| Compound | Symmetry | System | Functional | Calculated energy band gap [eV] |
|---|---|---|---|---|
| ZrCs2Br5I | I4mm, No. 107 | (100) in-plane biaxial strain of +1.6%, no out-of-plane cell relaxation | HSE06 | 3.41 |
| B2PAs | P-4m2, No. 115 | at 8 GPa | HSE06 | 1.75 |
| HfVPtS6 | P3m1 | - | PBEsol+SOC | 0.00 |
| C7Si | R3m, No. 160 | - | mBEEF | 1.52 |
| Ni2Y2GeSi | P-6m2, No. 187 | with the lattice vectors of La2Ni2GeSi | HSE06 | 0.00 |
| Li7O2I3 | I4/mmm | - | HSE06 | 5.41 |
| Sc5Ga3N8 | Pmmm | on the lattice of Sc5In3N8 | HSE06 | 1.88 |
| WZrBaO6 | P312, No. 149 | - | DD-RSH-CAM | 6.34 |
| AlHfTi6 | P-6m2, No. 187 | (0001) in-plane biaxial strain of +1%, no out-of-plane cell relaxation | HSE06 | 0.00 |
| Sr5OSe4 | I4/mmm, No. 139 | at 1 GPa | AM05 | 1.82 |
| Ba6STeSe4 | C2/m, No. 12 | - | HSE06 | 2.72 |
| Li4OBr2 | I4/mmm, No. 139 | ε_[110] = +0.75%, uniaxial | r²SCAN | 5.37 |